DFT results

DFT (r2SCAN) gives Li2SnF6 (No. 162) a hole effective mass m_h* in the (001) plane of 17 mₑ and a m_h* (∥ c) of 6.9 mₑ.
r2SCAN+rVV10 predicts that K3InI4 (Cmmm) has a hole effective mass along the a axis of 1.8 mₑ, a m_h* (∥ c) of 4.2 mₑ and a hole effective mass along b of 4.4 mₑ.
r2SCAN+U predicts that SrW2O6 (No. 12) has a hole effective mass at 39° from the c axis of 2.4 mₑ, a hole effective mass along b of 5.5 mₑ and an effective hole mass along a direction tilted 39° from the normal to the b–c plane of 15 mₑ.
DFT (r2SCAN) gives Li2Zr2CoIrSn2 (No. 115) a hole effective mass m_h* in the (001) plane of 1.1 mₑ and a m_h* (∥ c) of 1.8 mₑ.
r2SCAN+rVV10 predicts that RbLiHfSe3 (No. 11) has a hole effective mass along b of 0.50 mₑ, an effective mass of holes in the [101] direction of 0.65 mₑ and a hole effective mass at 4° from [10−1] of 14 mₑ.
DFT (r2SCAN) predicts that K2Cr2SnS6 (No. 12) has a hole effective mass along b of 1.6 mₑ and a hole effective mass along the a axis of 2.2 mₑ.
r2SCAN+rVV10 gives RbNaTeCl6 (P312) a hole effective mass m_h* in the (001) plane of 30 mₑ and a m_h* (∥ c) of 8.7 mₑ.
DFT (r2SCAN) gives Ba3CuPtO6 (No. 15) an effective mass of holes in the [101] direction of 1.7 mₑ, a hole effective mass at 18° from [10−1] of 12 mₑ and a hole effective mass along b of 18 mₑ.
DFT (r2SCAN) gives Ho2CuB4O10 (No. 14) a hole effective mass along the a axis of 26 mₑ and a hole effective mass along b of 32 mₑ.
DFT (r2SCAN) predicts that Ho3CuSnS7 (No. 173) has a hole effective mass m_h* in the (001) plane of 1.0 mₑ and a m_h* (∥ c) of 2.7 mₑ.
r2SCAN+U predicts that Mg6FeVO8 (No. 65) has a hole effective mass along b of 2.7 mₑ and a hole effective mass along the a axis of 2.7 mₑ.
DFT (r2SCAN) predicts that Zn3MnCr8Se16 (No. 160) has a hole effective mass m_h* in the (001) plane of 2.2 mₑ and a m_h* (∥ c) of 4.5 mₑ.